According to HSE06 with spin-orbit coupling, Na3PbSe in R-3m has a theoretical VBM–CBM gap of 0.47 eV.

At the r²SCAN+rVV10 level, Al2 Cu1 O6 Sb1 in C2/m shows an atomic volume of 12.6 Å3/atom.